Simulation summary

We ran PBE on the point defect Mg_Cu in lanthanum copper oxytelluride (LaCuOTe) in #129 (Mg doping level: 12.5%) (remark: doubtful: the moment doesn't fit the electron count, so bands are partly filled on this k-mesh) and found that its net μ_spin per cell is 0.731 μ_B and its maximum spin magnetic moment on a single atom is 0.028 μ_B.